Calculated properties

a-SiC:H (42 at.% H, Si40C44H60), reaction Si-H + H2S → Si-SH + H2 of one molecule with one Si-H bond, r(Si–H) = 1.5 Å, one bond selected for low ETS, attacked Si CN = 1 (H) + 3 (C), leaving H CN = 1 (Si) | r²SCAN+rVV10 (remark: barely checked against measurements; the glass is a bond-switching model; probably about 0.2 eV too low, to judge by coupled cluster on molecules) | saddle-point energy (isolated molecule + pristine glass taken as zero) 1.48 eV | activation energy relative to the molecule's lowest-energy state next to the bond 1.53 eV
hydroxylated monoclinic ZrO2(-111), with 4.5 bridging OH per nm², surface Zr atom (bonded to 6 O, and to O of the adsorbate; 1.7 Å below the adsorbate-free surface's top heavy atom) beside intact adsorbed BuOH, coverage 0.75 per nm² | r²SCAN on r²SCAN+rVV10 geometries (remark: a bond of the surface opens) | Zr Bader charge (ground state) 2.65 e | Zr Bader charge (core-hole state, incl. hole charge) 2.70 e
3C-SiC in F-43m, Mg on Si's site, 3C polytype, charge 0, spin 1, about C3v symmetry, nucleus: C with 4 Si at 1.88 to 1.89 Å, 2.92 Å from the atom with the most spin, mean of 3 alike | PBEsol on HSE06 geometries | carbon-13 contact hyperfine coupling 2.84 MHz | b(¹³C) (where A∥ = a + 2b) 2.16 MHz | atomic spin population (Voronoi partitioning) 0.039 electrons
Ge (Fd-3m) with O on 0.781% of the Ge sites (3.4×10²⁰ cm⁻³), periodic array of neutral dopants, at the undoped r2SCAN lattice, site symmetry mm2, no spin-orbit coupling, conduction band edge taken at L | TASK on r²SCAN geometries (remark: not checked against measurements; another form is close in energy, and other methods may prefer it; its carriers are neither clearly free nor bound) | doping-induced energy shift of the fourth-lowest CBM-derived level 0.079 eV | weight in the spectral function of the fourth-lowest split conduction-band-edge level 42 %
surface reaction SiF4* ⟶ SiF3* + F* over Si-terminated MnP-type RhSi (011) (b < a < c) bearing 15.2 Si per nm² of precoverage, A = 1.58 nm² | rev-vdW-DF2 (remark: this method missed its lab check on clean surfaces' barriers; it binds differently on the clean surface) | change in apparent activation energy relative to the clean surface, both measured from the gas phase 0.12 eV
pristine Cu(111) surface, reaction NMe2* + H* → HNMe2 (ligand's removal by adsorbed hydrogen; following HNMe2 → NMe2* + H*), surface supercell of 0.88 nm² | r²SCAN+rVV10 | net Bader charge of the reacting N atom at the saddle point -1.01 e | net Bader charge of the reacting H atom at the saddle point -0.10 e
H-adsorbed β-Si3N4(0001) (rearranged, initially bare, 2.7 atoms/nm²), reaction 1/2 H2(g) → H(surface), cell area 1.50 nm² | HSE06//r²SCAN+rVV10 (remark: not checked against measurements; its edge-sharing tetrahedra may be unusually reactive) | ΔEr averaged over coverage from 0 to this value -1.45 eV
SiHCl3* dissociation to SiCl3* and H* on the Co/Si-terminated CoSi(100) surface at a preadsorbed Cl coverage of 8.5 nm⁻², A = 1.17 nm² | RPBE//rev-vdW-DF2 (remark: the layer rearranges into a higher form than its reference, and a lower one may exist; any barrier to entering the layer is left out) | transition-state energy referenced to the vapour-phase reactant 3.79 eV
SrTiO3 with an amorphous structure, reaction Ti-O + HF → Ti-F + H-O of one molecule with one Ti-O bond, minimum over the sampled bonds of this type | rev-vdW-DF2 on r²SCAN+rVV10 geometries (remark: the same calculation in r2SCAN+rVV10 missed its lab check on reaction energies; a learned potential made the glass; the search is unsure in glasses with a metal; the attacked bond doesn't fully break) | reaction energy relative to the gas-phase molecule and the pristine glass (negative = exothermic) -1.92 eV
Zr(CH3O)(MeCp)2(CH2) adsorbed on Si-terminated ZrSi2(021) (axes c < a < b) | RPBE//rev-vdW-DF2 (remark: the same calculation in rev-vdW-DF2 missed its lab check) | formation energy taking Zr(s), CH4(g), H2O(g) and H2(g) as the reference states 13.54 eV
substrate-free (0001) slab of 8 cation planes cut from hexagonal La2O3 (space group P-3m1), indexed with a = 3.9 Å, b = 3.9 Å, c = 6.1 Å, no adsorbates | r²SCAN+rVV10 (remark: not checked against measurements) | mean d(M–O_3c) at the surface 2.35 Å | Bader partial charge averaged over surface oxygen atoms bridging 3 cations -1.37 e
Ir(Me-amd)(CO)2 + HI → IrI(CO)2 + HMe-amd (gas phase), HMe-amd: N,N'-dimethylacetamidine, Me-amd: N,N'-dimethylacetamidinate | collision-limit rate theory on PW6B95-D3(BJ)//ωB97X-D3(BJ) (remark: the same calculation in ωB97M-V missed its lab check on rates; no saddle was found, and the real rate may be far lower; the pair may be trapped as a complex; a second search found a slower path, over a saddle) | decadic logarithm of an upper limit on the reaction rate constant in cm³ per molecule per second at 100 °C in the high-pressure limit -12.8 | decadic logarithm of an upper limit on the reaction rate constant in cm³ per molecule per second at 200 °C in the high-pressure limit -11.4 | decadic logarithm of an upper limit on the reaction rate constant in cm³ per molecule per second at 300 °C in the high-pressure limit -10.5 | decadic logarithm of an upper limit on the reaction rate constant in cm³ per molecule per second at 400 °C in the high-pressure limit -10.0
baddeleyite-type HfO2, pair made of a lutetium dopant on a hafnium site and a lutetium dopant on a hafnium site, total magnetic moment 1 μB for q = +1 and 0 μB for q = 0 | DD-r²SCAN + one-dimensional multiphonon theory with HSE06 coupling (remark: the host also self-traps holes; from an extrapolated curve; near or past the s-wave limit, so it only shows fast capture; such values missed their lab check badly, and real capture can be far faster) | direct multiphonon hole capture cross-section at 300 K, charge state 0 5.5e-14 cm²
C in Fd-3m, Ga on C's site, charge +1, spin 1, about C3v symmetry, nucleus: Ga with 4 C at 1.76 to 1.82 Å, part of the defect, 1.82 Å from the atom with the most spin | HSE (remark: probably depends on the cell's size) | ⁶⁹Ga quadrupole coupling constant -73.5 MHz | ηQ 0.00 | atomic spin population (Voronoi partitioning) 0.138 electrons | s contribution to the site's PAW-sphere spin magnetisation -0.011 electrons | PAW-sphere p spin population of the atom 0.203 electrons | d-projected spin magnetization within the atom's PAW sphere 0.055 electrons
amorphous In-Zn oxide (In:Zn = 1:1), O vacancy (charge +1; the missing O was bonded to 1 In and 3 Zn; nearest metals In at 1.7 Å, Zn at 2.2 Å, Zn at 2.4 Å, Zn at 2.9 Å and Zn at 3.3 Å) | HSE (remark: not checked against measurements; a learned potential made the glass; it may ionize in a larger cell) | energy with respect to the mean of the two adjacent charge states (positive means this state is never stable) 0.87 eV
cubic GaAs, bismuth dopant on a gallium site | DD-RSH-CAM (remark: unreliable, as a larger cell changes the relaxation energy greatly) | Franck–Condon shift for hole capture at charge 0 0.27 eV